Calculations on N substituting for S (site 5 of 6) in Cd3HgZn2S6 in P3m1 (1 in 18) with DD-r²SCANH yield a computed gap between filled and empty levels of 0.000 eV.